First-principles data

Calculations on the reaction In-O + CH3OH → In-OCH3 + H-O of one molecule with one In-O bond in amorphous In2O3 (at one 2.16 Å bond picked as typical, with the attacked In bonded to 6 O, and the leaving O to 4 In at angles of 100°, 110° and 127° to the bond, in the product) with r2SCAN+rVV10 (remark: a learned potential made the glass; other bonds change too; the molecule falls apart with no barrier) yield a Bader effective charge of the In being attacked of 1.95 e, a Bader effective charge of the departing O atom of -1.32 e, a Bader charge of the molecule-derived O of -1.22 e and a Bader charge on the transferred H atom of 0.63 e.